According to HISS, a Si dangling bond (backed by two O and one Si) with Al in place of the Si near the interface of SiO2 on Si(110) (depth in a-SiO2 = 1.4 Å, relative to interface 1) (remark: one site in one model; a hybrid's energy for a metal is a doubtful reference; not checked against measurements) has a passivation reaction energy (negative if exothermic) exchanging atoms with fcc Al and Si (Fermi level at mid-gap of Si) of -1.54 eV.